Calculated properties

Task: estimate the RPBE result for Hf2ZrTiO8 (space group P1).
Answer: ΔH_mix relative to HfZrO4 (Pc) and HfTiO4 (Pc) 9.867 meV atom⁻¹

Q: What does r²SCAN+D3(BJ) give for neutral Se_S (site 1 of 3) in ordered GaSe0.625S0.375 (space group P3m1, No. 156) (48-atom supercell)?
A: The mean radial displacement of the defect's first coordination shell (positive outward) is 0.059 angstrom and the maximum change in position of a host atom is 0.061 angstrom.

Q: What does DFT-r2SCAN give for neutral Va_Cs in Cs2HgGeCl6 (space group Amm2, No. 38) (pure-element reservoirs, 30-atom supercell) (remark: doubtful: it includes the strain energy of another functional's geometry)?
A: The E_form is 4.4 eV.

When SiO2 (amorphous) is measured, the ionisation energy is 9.4 eV.
Q: What does DFT-r2SCAN give for the (110) surface of SiO2 (space group I-4) (18.8 Å film)?
A: The valence band maximum below the vacuum level is 8.4 eV.